Simulation summary

crystal & system & functional & remark & result \\
\hline
Rh atom dissolved interstitially in amorphous GeSe2 & charge state +1, averaged over the lowest-energy site in each cell & r2SCAN meta-GGA & a learned potential made the glass; the guest binds to a flaw of the glass in some cells & QB(Rh) 0.11 e; M_tot 0.0 Bohr magnetons \\
a-Hf0.5Zr0.5O2 on a-SiO2 & Hf atom (bonded to 6 O at 2.02 to 2.22 Å and 1 H at 2.20 Å; bonded to the added H; 3.4 Å into the amorphous Hf0.5Zr0.5O2 from the interface) at interstitial H (charge -2; spin moment 1 μB; 4.5 Å into the amorphous Hf0.5Zr0.5O2 from the interface) in a stack & PBEsol ΔSCF on HSE06 geometries & atoms' shifts narrowly missed their lab check; one small model of the interface; the mean of any spin-split line; includes a wider rearrangement of the stack; includes a move of the unpaired electrons, which photoemission may not show; the frozen core made Hf's shifts 21% too large in test molecules & Hf 4f XPS peak shift toward higher binding energy from the average position inside the amorphous Hf0.5Zr0.5O2 before the defect is introduced -1.02 eV \\
baddeleyite (zirconia) & La-Cl pair (La_{Zr}–Cl_{O}), charge +1, spin 1/2, on the O site with 3 Zr at a mean 2.09 Å, about C1 symmetry, nucleus: Zr with 6 O at 2.03 to 2.32 Å and 1 Cl at 2.49 Å, 2.32 Å from the atom with the most spin & HSE06 hybrid DFT & this charge is never the stable one; the isotropic part lacks core polarization & ⁹¹Zr dipolar hyperfine term T (A∥ = a_iso + 2T) -0.34 MHz \\
amorphous indium zinc oxide with an atomic In:Zn ratio of 5:1 & O atom (bonded to 4 In at 2.17 to 2.29 Å), pristine, quenched model 4 & r2SCAN meta-GGA & such values missed their lab check; a learned potential made the glass & ¹⁷O QCC (C_Q) 2.66 MHz; electric field gradient asymmetry parameter 0.25 \\
β-Si3N4(0001) slab terminated by 6.0 OH and 6.0 NH per square nanometer of surface & C atom (in C8H25HfN4; bonded to 3 H and N; C-N 1.44 Å; one of 6 alike) of reacted Hf(NMe2)4 (turned into C8H25HfN4 (with H from the slab, on O)), surface coverage 0.67 nm⁻² & PBEsol ΔSCF on r2SCAN+rVV10 geometries & not checked against measurements; the surface is metastable, as it has a lower form; other products may be lower & core-level C 1s binding-energy shift relative to C bonded to 3 H and N in gaseous Hf(NMe2)4, a mean over 8 such atoms -0.24 eV \\
α-cristobalite SiO2(101) with a single-silanol density of 4.9 nm⁻² & band of the skeletal bend at CH bonded to two C and Hf (mixed with the bend of CH bonded to two C and Hf; skeletal bend at Hf bonded to five C, N and two O; the higher in wavenumber of 2 such; 2 modes per cell) at the reacting site before the step O-Hf(C5H5)(NMe2)(OH)* + H2O → O-Hf(C5H5)(OH)2* + HNMe2 (earlier: HfCp(NMe2)3 binds at O-H and loses NMe2 as HNMe2, then H2O replaces the grafted group's NMe2 with OH, releasing HNMe2), 1.6 nm² supercell & rev-vdW-DF2 & such values missed their lab check in r2SCAN+rVV10 & ω_harm (intensity-weighted mean) 835 cm^-1 \\
gaseous Rh(OAc) & name: (acetato)rhodium & G0W0@ωB97X-D3(BJ)//ωB97X-D3(BJ) & not checked against measurements & binding energy of the occupied level numbered 13 from the HOMO, degenerate sets counted once 14.0 eV; binding energy of the occupied level numbered 14 from the HOMO, degenerate sets counted once 15.4 eV; binding energy of the occupied level numbered 15 from the HOMO, degenerate sets counted once 15.6 eV; binding energy of the occupied level numbered 16 from the HOMO, degenerate sets counted once 17.6 eV; binding energy of the occupied level numbered 17 from the HOMO, degenerate sets counted once 23.6 eV; binding energy of the occupied level numbered 18 from the HOMO, degenerate sets counted once 29.4 eV \\
IrCl(CO)3 adsorbed on B-precovered Ir(111) with 21.3 B atoms per nm² & 1.03 nm² surface supercell & rev-vdW-DF2 & the surface itself rearranges; an adsorbed state may be short-lived; the search may have missed a lower arrangement of the layer & shortest adsorbate-to-substrate Ir–B bond distance 2.19 Å; shortest adsorbate-to-substrate C–B bond distance 1.55 Å; shortest adsorbate-to-substrate O–B bond distance 1.45 Å; largest Ir-C bond length inside the adsorbate 2.03 Å; largest C-O bond length inside the adsorbate 1.32 Å; Ir–Cl bond length in the adsorbate 2.48 Å \\
amorphous gallium zinc oxide with an atomic Ga:Zn ratio of 1:2 & Zn atom (bonded to 4 O at 1.97 to 2.10 Å), pristine, quenched model 7 & r2SCAN meta-GGA & such values missed their lab check; a learned potential made the glass & C_Q(⁶⁷Zn) 44.8 MHz; electric field gradient asymmetry parameter 0.35 \\
clean (110) surface of tantalum & band of the skeletal bend at CH bonded to two C and two Ta (mixed with the skeletal bend at Ta bonded to two C and 10 Ta; the higher in wavenumber of 2 such; one mode per cell) at the reacting site after the step RuCp2 → Ru(C5H5)* + C5H5*, 1.2 nm² supercell & rev-vdW-DF2 & such values missed their lab check in r2SCAN+rVV10; the product may have lower forms & harm. freq. 666 cm^-1 \\
amorphous Ga-Zn oxide (Ga:Zn = 1:1) & O atom (bonded to 1 Ga and 2 Zn; to 2 Ga and 2 Zn without the defect; 1.96 Å from the defect) at an O vacancy (charge +2; the missing O was bonded to 4 Zn; nearest metals Zn at 1.8 Å, Zn at 2.1 Å, Zn at 2.4 Å, Zn at 2.5 Å and Ga at 3.0 Å) & HSE06 on r2SCAN geometries & such values missed their lab check; a learned potential made the glass & ¹⁷O QCC (C_Q) 4.63 MHz \\
Ge(100)-(2×1), with one H on each dimer atom & band of the rock of CH3 bonded to N (mixed with the rock of CH3 bonded to C; the lower in wavenumber of 2 such; 2 modes per cell) at the reacting site after the step Ge-H* + Hf(NEtMe)4 → Ge-NEtMe* + HfH(NEtMe)3, 1.3 nm² cell & r2SCAN+rVV10 & the product may have lower forms & harmonic frequency ω of the band's lowest-frequency mode 1104 cm^-1; ν̃_harm of the band's highest-wavenumber component 1130 cm^-1 \\